r2SCAN run on amorphous InGaZnO4 of low density (5.24 g/cm³), O atom (bonded to 2 In, 1 Ga and 1 Zn; 3.97 Å from the defect) at an O vacancy (charge 0; the missing O was bonded to 2 Ga and 2 Zn; nearest metals Ga at 1.5 Å, Ga at 1.6 Å, Zn at 2.5 Å, Zn at 3.3 Å and Zn at 3.6 Å) (remark: such values missed their lab check; a learned potential made the glass) finished: ¹⁷O quadrupolar coupling constant C_Q = 2.98 MHz, electric field gradient asymmetry parameter = 0.46